First-principles data

formula  symmetry  case  theory  remark  diffusion barrier at -2% equibiaxial strain in the (001) plane [eV]  diffusion barrier at +2% equibiaxial strain in the (001) plane [eV]
anatase titania  I4₁/amd  migration of the Ca interstitial, path: the lowest for long-range travel, charge +2  DFT (r2SCAN)  a rival form or path lies close; it may have changed its form; not checked against measurements  1.005  0.855